Calculated properties

cubic Ge3HgTe4 in Pm-3m, no. 221 by r²SCAN+rVV10 → average C_abs/V of a small sphere in water (λ = 700–1350 nm) 1.6 μm² per μm³, average C_abs/V of a small sphere in water (λ = 400–700 nm) 7.7 μm² per μm³